Calculated properties

crystal & symmetry & system & theory & remark & CBM depth below vacuum [eV] & experimental value \\
\hline
Cd2 S1 Te1 & #31 & (100) face, 8.7 Å thin film & HSEsol & - & 3.85 & - \\
Al1 O6 Sc1 Y2 & #148 & (11$\bar{2}$0) face, 10.9 Å thin film & HSE06 & - & 1.77 & - \\
Br2 Cd1 & #166 & 2D slab, 1L & LDA & - & 3.53 & - \\
Hf1 S2 Se4 Sn2 & - & point defect V$_{\mathrm{S}}$ (q = 0) in a sheet, supercell size: 27 atoms & HISS & doubtful & 5.05 & - \\
Cs1 K1 Na2 Te2 & #164 & (11$\bar{2}$0) face, 10.7 Å thin film & PBEsol & - & 2.17 & - \\
Hf3 S8 Zr1 & - & 2D slab & r2SCAN & - & 5.13 & - \\
TiSn4S5Se5 & - & neutral S-on-Se antisite (site 5 of 5) in a sheet, 30-atom cell & HSE06 & doubtful & 5.47 & - \\
Pb2SnSTe2 & P-3m1 & (11-20) surface, 4.4 Å film & r2SCAN & - & 3.31 & - \\
SnS2 & I-42d & (110) surface, 8.1 Å film & sX-LDA & - & 4.94 & SnS2 (P-3m1): electron affinity = 4.16 eV (single crystal, 300 K, slight surface contamination, possible band bending, XPS and IPES) \\
Ga3 In2 Sb5 & #119 & (100) face, 6.7 Å thin film & HSE06 & - & 4.36 & - \\
As1 F6 Tl1 & #148 & (11$\bar{2}$0) face, 7.6 Å thin film & r2SCAN & - & 3.56 & - \\
Ca1 Hf1 O8 V2 & #119 & (100) face, 10.5 Å thin film & HSE06 & - & 4.38 & - \\